{"compound": "TiCr2", "space_group": "Fd-3m", "system": "+3% biaxial strain in the (001) plane, other dimensions held", "method": "GGA-PBEsol", "min. optical phonon freq. at Γ (imag. as negative) [cm^-1]": 210.2}